{"formula": "VAu3", "sg": "P6_3/mmc", "case": "(0001) surface, film 4.6 angstroms in thickness", "xc": "r2SCAN meta-GGA", "remark": "not the ground state", "average nearest-neighbor distance [angstrom]": 2.810, "vertical distance between the film's topmost and bottommost nuclei [angstrom]": 2.661, "separation of the closest pair of atoms [angstrom]": 2.810}